crystal	space group	functional	remark	formation energy [eV per atom]
tantalum ditelluride	P6<sub>3</sub>/mmc, no. 194	optB88-vdW	-	-0.29
Ga<sub>3</sub>PSb<sub>2</sub>	I-4m2, no. 119	PBE	-	-0.18
MoReS2Se2	P3m1	r2SCAN	doubtful: it includes the strain energy of another functional's geometry	-0.52
ordered CdSe<sub>0.75</sub>Te<sub>0.25</sub>	P3m1, no. 156	PBEsol	-	-0.50